Computed values

r²SCAN run on trigonal LaRhPdIn [No. 164] finished: N(EF) = 0.55 per eV per atom
r²SCAN run on monoclinic C5H6BiCl4N [No. 9] finished: r2SCAN band gap without spin-orbit coupling = 3.26 eV
r²SCAN run on tetragonal Zr2CoH5 [No. 130] finished: product of resistivity and electron mean free path along the least favourable axis = 25.6 ×10⁻¹⁶ Ω m², transport spin polarization Pt = 2 %
r²SCAN+U run on monoclinic NiGa2GeO6 [No. 15] finished: Pugh ratio (K/G) = 2.33, longitudinal sound velocity vL = 7.16 km/s, speed of sound (transverse waves) = 3.74 km/s, average acoustic velocity = 4.18 km/s, Debye temp. = 571 K, minimum lattice thermal conductivity = 1.7 W m⁻¹ K⁻¹